Formula	Space group	Functional	Result
AuSbTe	C2/c, #15	hybrid DFT (HSE06)	computed minimum vertical gap between the valence and conduction bands 0.70 eV; bandgap calculated with spin–orbit coupling (SOC) 0.39 eV; computed min. direct gap (incl. SOC) 0.63 eV
K2MnVF6	Fm-3m, #225	r2SCAN+U	valence band edge splitting ΔE_v between spin channels 2.08 eV; spin splitting between the conduction band edges 0.14 eV
LaZn11Ge	C2/m, #12	DFT (r2SCAN)	mean atoms-in-molecules (AIM) charge on La 1.37 e; mean atoms-in-molecules (AIM) charge on Zn -0.07 e; mean atoms-in-molecules (AIM) charge on Ge -0.59 e
Sr2FePtO6	P21/c	r2SCAN+U	V_zz(Sr) -3.26 ×10²¹ V/m²; Sr-site field-gradient asymmetry parameter 0.67; Sr quadrupolar coupling constant C_Q (absolute value) 24.0 MHz; highest NQR transition frequency for Sr 3.86 MHz; V_zz(Fe) 0.20 ×10²¹ V/m²; Fe-site field-gradient asymmetry parameter 0.95
tin niobate	C2/c, #15	DFT (r2SCAN)	electron effective mass m_n* (density of states) 5.4 m0; conduction band effective density of states N_c at 300 K 3.2e+20 per cm³; energy distance from the lowest conduction band to the next 0.09 eV; effective mass of holes 1.1 m0; m_dh* 1.8 m0; effective density of states at the valence band edge at 300 K 5.9e+19 per cm³
LaRhAu	P21/c	DFT (r2SCAN)	average interband contribution to Im(ε) in the 800–2500 nm range 29
Co3Ni	Pmm2, #25	DFT (r2SCAN)	real dielectric function ε_1(633 nm) -9.5; imaginary part of the dielectric function at 633 nm 35
Cm2Sb	I4/mmm, #139	r2SCAN+rVV10	DOS at E_F 0.63 per eV per atom
Y5Ge3O	P63/mcm, #193	DFT (r2SCAN)	shear modulus of elasticity 66.0 GPa; Young's modulus of elasticity 159 GPa; ν 0.21; crystal density 5.82 g/cm³; B 89.7 GPa; universal anisotropy index A^U 0.08
BaNiIrSi2	I-4m2, #119	DFT (r2SCAN)	bulk modulus B 73 GPa
HfPd8In2	C2/m	DFT (r2SCAN)	plasma frequency 3.74 eV; root-mean-square Fermi velocity 4.40 ×10⁵ m/s; λ × ρ_0 17.0 ×10⁻¹⁶ Ω m²; min. plasma freq. 3.53 eV; largest principal value of ω_p 3.91 eV; best-axis ρλ 15.2 ×10⁻¹⁶ Ω m²
CsTl2BrF2	P21/m, #11	r2SCAN+rVV10	Br quadrupolar coupling constant C_Q (absolute value) 32.2 MHz; highest NQR transition frequency for Br 17.5 MHz; V_zz(F) 3.86 ×10²¹ V/m²; F-site field-gradient asymmetry parameter 0.79